DFT results

C (Fd-3m), interstitial C next to interstitial C, charge +1, C2h symmetry, local vibrational mode: the 2nd highest of 5 found about its light atoms, shared by the defect's C and C; r²SCAN (remark: the defect has a further local mode, which wasn't calculated); ν_harm: 1968 cm⁻¹; ω_harm (both defect ¹²C → ¹³C): 1925 cm⁻¹
gaseous SiH2(NiPr2), name: (diisopropylamido)dihydridosilicon; ωB97M-V without VV10//ωB97X-D3(BJ) (remark: not checked against measurements); mean static electronic polarizability ⟨α⟩: 17.5 Å^3
HfO2 (Pca2_1), Si_O, on the 4a site with 3 Hf + 1 O neighbours at a mean 2.21 Å; HSE06 (remark: an unsure finite-size correction; the host's gap may be too narrow); transition level ε(6+/2+) measured from the VBM: 3.47 eV; transition level ε(6+/2+) measured down from the CBM: 2.61 eV
native oxide of tungsten, modeled as amorphous WO3 with 4.1 OH per nm², reaction [C4H12NSi]H* + Ru(EtCp)2 → [C4H12NSi]Ru(EtCp)* + EtCpH (Ru(EtCp)2 = bis(ethylcyclopentadienyl)ruthenium) at a full inhibitor layer of bis(dimethylamino)dimethylsilane (bound by SiMe2(NMe2)2 + 2 H* → SiC4H13N* + C2H7N; 2.0 per nm²), less one molecule per cell,, 1.46 nm² cell, gas at 10 Pa; transition-state theory on optB88-vdW//r2SCAN+rVV10 (remark: not checked against measurements; a structure isn't fully relaxed; one patch of a glass that a learned potential made; with estimated vibrations); lg(r_net / s⁻¹) per site, competing pathways excluded, T = 150 °C: -27.9; lg(r_net / s⁻¹) per site, competing pathways excluded, T = 250 °C: -21.8; lg(r_net / s⁻¹) per site, competing pathways excluded, T = 350 °C: -18.5